Simulation summary

Q: What does PBEsol on HSE06 geometries give for Ag on Ga's site in zinc-blende GaAs [F-43m] (charge -1, spin 1/2, about C1 symmetry, nucleus: As with 4 Ga at 2.45 to 2.47 Å, 3.95 Å from the atom with the most spin) (remark: sensitive to the k-mesh; rough, as it's sensitive to the k-mesh)?
A: The quadrupole coupling eQVzz/h of ⁷⁵As is -6.35 MHz.